Computed values

Np3Ir2Ga9 [Imm2] / r2SCAN / formation energy: -0.6 eV/atom
LiBC3 [No. 65] / r2SCAN / density: 2.07 g/cm³ / energy above competing phases: 48 meV/atom / cohesive energy: 6.34 eV/atom / states at Fermi level: 0.034 per eV per atom
Tl3F7 [No. 15] / r2SCAN+rVV10 / calculated least direct gap: 1.31 eV
Bi4Ge3O12 [I-43d] / HSE06 / calculated least direct gap: 5.04 eV / calculated band gap with spin-orbit coupling: 4.55 eV / density: 6.94 g/cm³ / energy above competing phases: -35 meV/atom; vs lab value: band gap = 4.1 eV (eulytite, 298 K, approximate value), band gap = 4.1 eV (eulytite, 298 K, approximate), density = 7.1 g/cm³ (single crystal)
LaNi2B2 [No. 15] / r2SCAN / density: 7.03 g/cm³ / energy above competing phases: 21 meV/atom / cohesive energy: 5.60 eV/atom / states at Fermi level: 0.48 per eV per atom
BeMoN2 [P63mc] / r2SCAN / net magnetic moment: 0.0 μB/atom
Cs2GaSbBr6 [No. 148] / rev-vdW-DF2 / volume: 37 Å³/atom
Ruddlesden-Popper Sr3Hf2O7 [No. 36] / HSE06 / formation energy: -3.3 eV/atom
Na2MgGe [No. 194] / PBE / volume: 25 Å³/atom
Hf2VCo [No. 225] / r2SCAN / largest atomic moment: 2.31 μB / magnetisation: 0.68 T / size of the spin polarisation at Fermi level: 26 % / lead of parallel spins over the best other order: 12 meV per magnetic atom
MnFeO3 [C2] / r2SCAN+U / volume: 10 Å³/atom
Cs2CrCl6 [I4/mmm] / r2SCAN+U+rVV10 / volume: 29 Å³/atom
Sc5ZrSi4 [No. 83] / PBE / formation energy: -0.7 eV/atom
Ag2ZnGeTe4 [No. 82] / r2SCAN+rVV10 / density: 5.98 g/cm³ / energy above competing phases: -1 meV/atom / cohesive energy: 2.94 eV/atom
BaSrScNbO6 [No. 216] / HSE06 / volume: 14 Å³/atom
SnBrCl [No. 62] / HSEsol / net magnetic moment: 0.0 μB/atom
RbC2N3 [No. 146], non-spin-polarized / r2SCAN / density: 2.95 g/cm³ / cohesive energy: 5.26 eV/atom
Sr3CuZnP3 [No. 146] / r2SCAN+rVV10 / net magnetic moment: 0.0 μB/atom
ScTaFe4 [No. 164] / PBE / formation energy: -0.2 eV/atom
GdPd2Hg [No. 225] / PBE / density: 11.87 g/cm³ / energy above competing phases: 35 meV/atom / cohesive energy: 3.48 eV/atom / states at Fermi level: 0.56 per eV per atom
barite-type BaBeF4 / G₀W₀@r2SCAN / least direct gap by G0W0 from r2SCAN: 12.42 eV / excess of the least direct gap over the band gap by G0W0 from r2SCAN: 0.02 eV
ordered La2Br0.5Cl2.5 [No. 8] / HSEsol / net magnetic moment: 0.0 μB/atom
Hf2Pd2In [P4/mbm] / r2SCAN / bulk modulus: 147 GPa
LuOCl [P-3m1] / G₀W₀@r2SCAN / least direct gap by G0W0 from r2SCAN: 7.19 eV / excess of the least direct gap over the band gap by G0W0 from r2SCAN: 0.18 eV
ZnMo3Se4 [P1] / r2SCAN / density: 6.88 g/cm³ / energy above competing phases: 53 meV/atom / cohesive energy: 4.14 eV/atom
Li3V4As4 [P4mm] / r2SCAN / density: 4.45 g/cm³ / energy above competing phases: 122 meV/atom / cohesive energy: 3.75 eV/atom / states at Fermi level: 0.34 per eV per atom
LiPrSn [P63mc] / HSE06 (remark: 4f levels left out) / calculated band gap: 0.0 eV
Sc3Sn [No. 221] / PBE / volume: 23 Å³/atom
MgSe [P63/mmc] / r2SCAN+rVV10 / formation energy: -1.4 eV/atom; vs lab value: MgSe (phase not stated): formation enthalpy = -272.9 kJ/mol
DyRu3B2 [No. 191] / PBE / density: 10.21 g/cm³ / energy above competing phases: -6 meV/atom / states at Fermi level: 0.61 per eV per atom
orthorhombic perovskite ScVO3 / r2SCAN+U / volume: 10 Å³/atom
Cs4CoS4 [No. 114] / r2SCAN / volume: 37 Å³/atom